Calculated properties

Task: estimate the r²SCAN result for Be4Ni3Co (space group R3).
Answer: net magnetic moment 0.00 μB/atom

Task: estimate the HSEsol result for InBaNaP2 (space group I-4m2).
Answer: net magnetic moment 0.00 μB/atom

Q: What does r²SCAN give for MnFePt2 (space group P4/mmm)?
A: The net magnetic moment is 0.00 μB/atom.

Q: What does r2SCAN+rVV10 give for RbBC7 (space group Ama2)?
A: The net magnetic moment is 0.00 μB/atom.

Task: estimate the r2SCAN+rVV10 result for Tl2S (space group P63/mmc).
Answer: net magnetic moment 0.00 μB/atom

Q: What does r²SCAN give for Ru2Li2Ge2B (space group I4mm)?
A: The net magnetic moment is 0.00 μB/atom.

Task: estimate the r2SCAN+rVV10 result for CdAg2GeTe4 (space group I-4).
Answer: net magnetic moment 0.00 μB/atom

Q: What does r²SCAN give for Sr3SnOSe4 (space group Immm)?
A: The net magnetic moment is 0.00 μB/atom.